Calculated properties

[PBE+D3] caesium telluride (P63/mmc): G_Hill = 5.89 GPa, VRH Young's modulus = 15.33 GPa, second-order elastic constant C11 = 24.35 GPa, second-order elastic constant C12 = 16.53 GPa, second-order elastic constant C13 = 5.07 GPa
[MACE-MPA-0+D3(BJ) (machine-learned potential)] Zn2SnGeO6 (R3): G_Hill = 86.14 GPa, VRH Young's modulus = 224.9 GPa, second-order elastic constant C11 = 337.7 GPa, second-order elastic constant C12 = 152.2 GPa, second-order elastic constant C13 = 124.3 GPa, second-order elastic constant C33 = 273.4 GPa
[PET-MAD-S 1.6 (machine-learned potential)] MoSeTe (Pmn21): G_Hill = 69.19 GPa, VRH Young's modulus = 167.0 GPa, Poisson's ratio (Hill) = 0.207, aggregate compressional wave velocity V_P = 4.930 km s⁻¹, transverse sound velocity v_t of the polycrystalline aggregate = 2.997 km s⁻¹, elastic-constant Debye temperature T_D = 353.2 K
[DFT (PBEsol)] ordered CdS0.5Te0.5 (P3m1) (remark: doubtful): G_Hill = 13.06 GPa, VRH Young's modulus = 35.95 GPa, second-order elastic constant C11 = 65.88 GPa, second-order elastic constant C12 = 42.24 GPa, second-order elastic constant C13 = 35.15 GPa, second-order elastic constant C33 = 79.20 GPa
[SevenNet-0 (machine-learned potential)] Sr2RuNbO6 (P4/mmm): G_Hill = 62.40 GPa, VRH Young's modulus = 165.4 GPa, second-order elastic constant C11 = 269.4 GPa, second-order elastic constant C12 = 103.2 GPa, second-order elastic constant C13 = 98.13 GPa, second-order elastic constant C33 = 285.5 GPa
[DFT (PBEsol)] InScO3 (P63/mmc): G_Hill = 60.86 GPa, VRH Young's modulus = 162.6 GPa, second-order elastic constant C11 = 265.1 GPa, second-order elastic constant C12 = 171.8 GPa, second-order elastic constant C13 = 93.94 GPa
[SevenNet-0 (machine-learned potential)] LuPrSn6 (P4/mmm): G_Hill = 5.64 GPa, VRH Young's modulus = 16.35 GPa, second-order elastic constant C11 = 57.71 GPa, second-order elastic constant C12 = 56.80 GPa, second-order elastic constant C13 = 51.32 GPa, second-order elastic constant C33 = 63.00 GPa
[CHGNet 0.3.0 (machine-learned potential)] cubic perovskite lead metastannate (Pm-3m): G_Hill = 55.52 GPa, VRH Young's modulus = 146.7 GPa, second-order elastic constant C11 = 229.4 GPa, second-order elastic constant C12 = 90.06 GPa, second-order elastic constant C44 = 47.66 GPa, Poisson's ratio (Hill) = 0.321